DFT results

Si dopant at a twin boundary on the (21-31) plane of hcp ruthenium, solute in place of Ru, solute density per area 1.07 nm⁻²; r²SCAN + Landauer transport (remark: this method missed its lab check on pure metals' clean boundaries; may not be converged); specific resistance added to the clean boundary's: 0.077 fΩ m²; specific resistance: 0.844 fΩ m²; mean electron reflection probability: 56.2 %; Landauer conductance per area: 0.6653 ×10¹⁵ S/m²
O segregated to the Σ75 (3 -4 0)/(2 -11 10) asymmetric grain boundary (52.2°) in fcc Ir, lowest arrangement found, 1.8 solute atoms per nm²; PBEsol + spin-orbit coupling + Landauer transport (remark: the same calculation in r2SCAN missed its lab check on pure metals' clean boundaries; the solute changed the boundary's structure); specific resistance added to the clean boundary's: 0.066 fΩ m²; specific resistance: 0.678 fΩ m²; mean electron reflection probability (incident from the (3 -4 0) grain): 57.0 %; mean electron reflection probability (incident from the (2 -11 10) grain): 56.5 %; Landauer conductance per area: 0.8371 ×10¹⁵ S/m²